Computed values

TiH (titanium monohydride) in Ibam was studied in DFT-PBEsol, where its calculated band-gap energy equals 0.00 eV.
Cr3 Li1 Mn2 O8 in R3m (element: Mn) was studied in PBEsol+U+V (U and V by linear response), where its maximum local magnetic moment (PBEsol+U+V) equals 4.00 μ_B.
Within DFT-r2SCAN, fluorite-type PtSn2 in Fm-3m is found to have a density ρ of 10.56 g cm⁻³, a ΔE vs. competing phases of -12 meV atom⁻¹, an E_coh of 4.51 eV per atom and a density of states at the Fermi energy of 0.30 per eV per atom.
Within DFT-r2SCAN, Cd1 Cu1 Pt2 in P4/mmm is found to have a density ρ of 15.38 g cm⁻³, a ΔE vs. competing phases of 40 meV atom⁻¹, an E_coh of 4.34 eV per atom and a density of states at the Fermi energy of 0.35 per eV per atom.
Within DFT-PBE, B4 Er1 Mo1 in Cmmm is found to have a density ρ of 8.11 g cm⁻³ and a density of states at the Fermi energy of 0.06 per eV per atom.
Within DFT-r2SCAN, PbGe2O6 in P-31m is found to have a density ρ of 7.67 g cm⁻³, a ΔE vs. competing phases of 5 meV atom⁻¹ and an E_coh of 4.61 eV per atom.
Within r²SCANh, ZnGeN2 in I-42d is found to have a net spin moment of 0.00 μB per atom.
I2 O5 Sc2 Sr3 in I4/mmm was studied in DFT-HSE06, where its calculated band-gap energy equals 5.32 eV.
Cl8 Fe1 Os1 in P2/c was studied in r²SCAN+U+rVV10, where its highest magnetic moment on any atom equals 4.04 μ_B, its μ_0M_s equals 0.00 T and its min(E_non-FM) − E_FM equals -28 meV per magnetic atom.
Li2PdF6 in P42/mnm was studied in DFT-r2SCAN, where its density ρ equals 4.06 g cm⁻³, its ΔE vs. competing phases equals -129 meV atom⁻¹ and its E_coh equals 3.69 eV per atom. Measurements on it find a density of 4 g/cm³ (Na2SnF6 type, pycnometry).
Within r²SCAN+U, Ba1 Cr1 La1 O6 Ti1 in F-43m is found to have a density ρ of 6.41 g cm⁻³ and a ΔE vs. competing phases of 37 meV atom⁻¹.
Within DFT-PBE, SrSO4 in P21/m is found to have a heat of formation of -2.18 eV per atom. In the lab, SrSO4 (celestite, Pnma) shows a formation enthalpy of -345.3 kcal/mol (298 K).
Br6 Te1 Tl2 in I4/m was studied in rev-vdW-DF2, where its net spin moment equals 0.00 μB per atom.
CuScP2Se6 in R3 was studied in rVV10, where its volume equals 25.0 Å³ per atom.
Cr3 O8 W1 in P2 (transition: Curie) was studied in r²SCAN+U fit to orders, mean field, where its MFA Curie temperature from a fit to different magnetic orderings equals 431 K.
Bi1 Na1 O2 in C2/c was studied in DD-r²SCANH with spin-orbit coupling, where its calculated band-gap energy equals 2.71 eV.